Simulation summary

AuAgIn (space group P4/nmm) by BEEF-vdW (remark: doubtful: it includes the strain energy of another functional's geometry) → heat of formation -0.05 eV/atom
Hf3VS8 (space group P2/m), neutral vacant S site (site 3 of 4), 24-atom cell by r²SCAN+D3(BJ) (remark: doubtful) → total spin moment ms of the cell 1.432 Bohr magnetons
Ti2CoCu (space group Fm-3m) by GGA-PBEsol → heat of formation -0.22 eV/atom
(010)-oriented Y2S3 surface (space group Pnma), 5.7 Å film by r²SCAN+D3(BJ) → calculated band gap 2.25 eV [measured: bulk Y2S3 (monoclinic, P21/m): band gap 2.58 eV]